[DFT-PBE] IrRu in C2/m (remark: doubtful: it includes the strain energy of another functional's geometry): ΔH_mix from the P63/mmc end members Ru and Ir = -82.41 meV atom⁻¹